Calculated properties

a free-standing (100) film of 6 cation layers cut from polar orthorhombic (Pca21) HfO2, polar axis c, 1×2 cell, bare, doped with 1 Ba for Hf and 1 O vacancy per 51 Å² cell, dopants in the second cation layer | r2SCAN on r2SCAN+rVV10 geometries (remark: the same calculation in r2SCAN+rVV10 missed its lab check; includes a lasting rearrangement of the host) | Ba segregation energy relative to the film center, negative if favourable: -0.733 eV per Ba